DFT results

Q: What does DFT (PBE) give for α-WSi2?
A: The unit-cell edge length a is 3.230 Å, the unit-cell edge length c is 7.868 Å, the ρ is 9.713 g/cm³, the mean nearest-neighbour distance is 2.612 Å and the minimum pair distance r_min around W sites is 2.629 Å.
Experimentally, it has a = 3.2, c = 7.81 Å (C11b) and a density of 9870 kg/m³, or 9.87 g/cm³ (C11b).

Q: What does DFT (PBE) give for V2ZrNbSi4 (space group #25) (remark: doubtful: it includes the strain energy of another functional's geometry)?
A: The formation energy per atom is -0.34 eV/atom.

Q: What does DFT (PBEsol) give for Ti2HfN3 (space group #164) (-1.6% biaxial strain parallel to (11-20))?
A: The unit-cell edge length a is 3.032 Å, the unit-cell edge length c is 7.297 Å, the ρ is 8.925 g/cm³, the mean nearest-neighbour distance is 2.107 Å, the shortest center-to-vertex distance in the Hf coordination polyhedron is 2.171 Å and the maximum first-shell bond length around hafnium is 2.192 Å.

Q: What does PBE0@PBE give for wurtzite SiC (+1.5% biaxial strain parallel to (0001), zero out-of-plane strain)?
A: The calculated E_g (direct) is 5.538 eV.
As measured, unstrained SiC (3C, F-43m) has a smallest direct gap of 6.0 eV (298 K).